Simulation summary

The Pt_i^0 defect in PtSeTe (space group P3m1) (45-site supercell, all Δμ = 0 relative to the elemental phases) was studied in rVV10, where its formation energy equals 1.1 eV.

Within DFT-r2SCAN, CrCuMn2O4F4 (space group Immm) is found to have a density of states within about 0.4 eV of the Fermi level of 0.298 states/eV per atom, a spin polarisation near the Fermi level of 94.47 % and a largest spin moment on one atom of 3.404 μB.

Within DFT-PBEsol, a (110)-oriented Zr2MoCu surface (space group P4/mmm) (4.7 Å thick film) is found to have a work function of 4.0 eV.

The V_Ge^0 defect in Mg2GeO4 (space group Fddd) (28-site supercell) was studied in DFT-r2SCAN, where its net spin moment of the cell equals 4 μB and its largest spin moment on one atom equals 0.904 μB.

C substituting for N in Y2SnN (space group P63/mmc) (1 in 8) was studied in MACE-MPA-0 (machine-learned potential), where its substitution energy equals 2.4 eV.

Rb2NaRuF6 (space group Fm-3m) was studied in BEEF-vdW, where its density of states within about 0.2 eV of the Fermi level equals 0.805 states/eV per atom, its spin polarisation near the Fermi level equals -100 % and its largest spin moment on one atom equals 0.823 μB.

A neutral N vacancy (site 2 of 4) in ZrTi2N3 (space group P-3m1) (48-atom cell) was studied in DFT-HSE06, where its density of states within about 0.4 eV of the Fermi level equals 0.314 states/eV per atom.

MoNi2Cu (space group P4/mmm) was studied in DFT-r2SCAN, where its density of states within about 0.2 eV of the Fermi level equals 0.706 states/eV per atom and its mean Fermi velocity equals 3.797 10⁵ m/s.

Hf3Ir2PdZnIn2 (space group Amm2) was studied in WC (remark: doubtful: it includes the strain energy of another functional's geometry), where its formation energy equals -0.7 eV/atom.

a (11-20)-oriented AgCrTe2 surface (space group R-3m) (5.9 Å thick film) was studied in PBEsol+DMFT, where its largest lasting moment of a d shell in the paramagnet equals 3.923 μB and its largest instantaneous moment of a d shell equals 4.068 μB.

La3Cu2Al3 (space group P21/m) was studied in DFT-r2SCAN, where its density of states within about 0.4 eV of the Fermi level equals 0.691 states/eV per atom.

Y2VAsO8 (space group I-4m2) was studied in DFT-PBEsol, where its volume equals 13 Å³/atom.

a (010)-oriented LuH2O2Cl surface (space group P21/m) (3.5 Å thick film) was studied in DFT-HSE06, where its distance between the film's outermost nuclei equals 4.256 Å and its shortest distance between two atoms equals 0.956 Å.

Within HSE06+D3(BJ), the As_S defect (site 4 of 4) in VSn3S4Te4 (space group P3m1) (sublattice concentration 1/12) is found to have a density of states within about 0.4 eV of the Fermi level of 0.253 states/eV per atom, a spin polarisation near the Fermi level of 16.52 %, a net spin moment of the cell of 4.567 μB and a largest spin moment on one atom of 1.921 μB.

LaPtGe3 (space group Fmm2) was studied in DFT (LDA), where its density of states within about 0.4 eV of the Fermi level equals 0.293 states/eV per atom.

Within PBEsol+DMFT, the Br_S defect (6-fold site) in Nb3S4 (space group P63/m) (12.5% Br substitution) is found to have a largest lasting moment of a d shell in the paramagnet of 0.070 μB and a largest instantaneous moment of a d shell of 1.643 μB.